First-principles data

Crystal	Symmetry	Functional	Remark	Result
intermetallic CrPt<sub>2</sub>	Immm, #71	r²SCAN	not the ground state; doubtful	crystal density 17.55 g/cc; average nearest-neighbor distance ⟨d<sub>NN</sub>⟩ 2.643 Å; unit-cell parameter a 2.696 Å; unit-cell parameter b 3.783 Å; cell parameter along the c axis 8.203 Å; average distance from the Cr site to its 12 nearest neighbors 2.693 Å
Y2H2SeS3	Pm	HSE06+D3	-	crystal density 3.274 g/cc; average nearest-neighbor distance ⟨d<sub>NN</sub>⟩ 2.047 Å; unit-cell parameter a 5.497 Å; unit-cell parameter b 4.055 Å; cell parameter along the c axis 8.078 Å; angle β between the conventional lattice vectors a and c 90.43 degrees
intermetallic CaNi<sub>2</sub>Al	R-3m, #166	r²SCAN	-	crystal density 4.237 g/cc; average nearest-neighbor distance ⟨d<sub>NN</sub>⟩ 2.494 Å; unit-cell parameter a 4.111 Å; cell parameter along the c axis 14.81 Å; average distance from the Al site to its 6 nearest neighbors 2.395 Å
W2AlSb3	P-4m2	r²SCAN	-	crystal density 10.73 g/cc; average nearest-neighbor distance ⟨d<sub>NN</sub>⟩ 2.799 Å; unit-cell parameter a 3.848 Å; cell parameter along the c axis 7.941 Å; average distance from the W site to its 9 nearest neighbors 2.849 Å
Al<sub>3</sub>GaGeSb<sub>2</sub>Te	Cm, #8	HSE	-	crystal density 4.396 g/cc; average nearest-neighbor distance ⟨d<sub>NN</sub>⟩ 2.545 Å; unit-cell parameter a 8.604 Å; unit-cell parameter b 8.587 Å; cell parameter along the c axis 7.431 Å; angle β between the conventional lattice vectors a and c 125.1 degrees
potassium sodium copper oxide KNa<sub>2</sub>CuO<sub>2</sub>	I4/mmm, #139	r²SCAN	-	crystal density 3.087 g/cc; average nearest-neighbor distance ⟨d<sub>NN</sub>⟩ 2.141 Å; unit-cell parameter a 4.611 Å; cell parameter along the c axis 9.140 Å; average distance from the K site to its 22 nearest neighbors 3.377 Å
intermetallic ScPdGaAl<sub>4</sub>	P4/mmm, #123	r²SCAN	-	crystal density 4.585 g/cc; average nearest-neighbor distance ⟨d<sub>NN</sub>⟩ 2.629 Å; unit-cell parameter a 4.223 Å; cell parameter along the c axis 6.683 Å; average distance from the Pd site to its 8 nearest neighbors 2.533 Å
FeWF6	Fm-3m	r²SCAN	-	crystal density 4.673 g/cc; average nearest-neighbor distance ⟨d<sub>NN</sub>⟩ 1.987 Å; unit-cell parameter a 7.951 Å; average distance from the W site to its 6 nearest neighbors 1.986 Å